Calculated properties

When CsNO3 (space group Pmmn, orthorhombic) is calculated with r2SCAN+rVV10, the shear modulus of elasticity is 12 GPa and the tensile modulus is 32 GPa.
When ZnPdLa (space group Pnma, orthorhombic) is calculated with r²SCAN, the shear modulus of elasticity is 14 GPa and the tensile modulus is 41 GPa.